Q: What does PET-OMAD-S (machine-learned potential) give for a neutral copper vacancy (V_Cu) in Al6 Cu1 Pt2 [P3̄m1] (pure-element reservoirs, 36-atom supercell)?
A: The E_form is 1.48 eV.

Q: What does DFT (PBEsol) give for the (112̄0) surface plane of Al1 B1 N2 [R3m] (film 7.1 angstroms in thickness)?
A: The IP is 4.85 eV.